Computed values

At the RPBE//rev-vdW-DF2 level, Rh(CH₂CHCH₂)(CH₂CHCH)* → Rh(CH₂CHCH₂)* + CH₂CHCH* on the Al/Rh-terminated RhAl(110) surface with 11.9 preadsorbed Al atoms/nm² (lateral cell area: 1.01 nm²) (remark: DFT didn't follow the whole path) shows a forward barrier Ea,fwd, referenced to the adsorbed reactant of 0.40 eV and a reverse barrier referenced to the products adsorbed separately of 1.94 eV.
At the rev-vdW-DF2 level, H transfer from AlH₂(acac)* to the Mo(110) surface, forming AlH(acac)* (acac: acetylacetonate) (remark: this method missed its lab check) shows a forward barrier Ea,fwd, referenced to the adsorbed reactant of 0.07 eV and a saddle-point energy with respect to the gaseous reactant of -3.45 eV.